Ru$_6$MoW in P$\bar{6}$m2 by DFT-r2SCAN => colour CIELAB (L*) 83, colour CIELAB (a*) 1, colour CIELAB (b*) -1, colour CIELAB (C*) 1
RuFeTi$_2$ in P4/mmm by DFT-r2SCAN (remark: metallic, and in good metals electrons carry most of the heat) => bulk over shear modulus 1.79, longitudinal sound speed 6.47 km/s, transverse sound speed 3.66 km/s, mean sound speed 4.07 km/s, Debye temperature 506 K, minimum lattice thermal conductivity 1.3 W/(m K)